HSE06 run on monoclinic HfO2 (space group P21/c), (Y_Hf + Si_Hf) complex, charge 0, spin 1/2, about C1 symmetry, nucleus: Hf with 7 O at 2.02 to 2.32 Å, 2.12 Å from the atom with the most spin (remark: a lower, rearranged state exists; the isotropic part lacks core polarization) finished: ¹⁷⁷Hf isotropic hyperfine parameter a_iso = -9.82 MHz, ¹⁷⁷Hf dipolar HFC A_dip (A∥ = A_iso + 2A_dip) = 0.69 MHz
r2SCAN on HSE06 geometries run on HfSiO4 (space group I41/amd), B on Si's site next to B on Si's site, charge -1, spin 1/2, about C1 symmetry, nucleus: Hf with 8 O at 2.08 to 2.37 Å, 2.32 Å from the atom with the most spin (remark: this charge is never the stable one; the isotropic part lacks core polarization) finished: ¹⁷⁷Hf isotropic hyperfine parameter a_iso = -11.6 MHz, ¹⁷⁷Hf dipolar HFC A_dip (A∥ = A_iso + 2A_dip) = -0.52 MHz
PBEsol on HSE06 geometries run on HfZrO4 (space group Pc), C on O's site next to C on O's site, polar orthorhombic phase, Hf and Zr in alternate (001) planes, charge -1, spin 1/2, on the O site with 2 Hf and 2 Zr at a mean 2.19 Å and the O site with 2 Hf and 2 Zr at a mean 2.19 Å, about C1 symmetry, nucleus: Hf with 6 O at 2.05 to 2.26 Å and 1 C at 2.33 Å, 3.57 Å from the atom with the most spin (remark: hardly checked against measurements for such a metal; this charge is never the stable one; the orbital term is left out, and may be large; the isotropic part lacks core polarization) finished: ¹⁷⁷Hf isotropic hyperfine parameter a_iso = 66.7 MHz, ¹⁷⁷Hf dipolar HFC A_dip (A∥ = A_iso + 2A_dip) = 4.01 MHz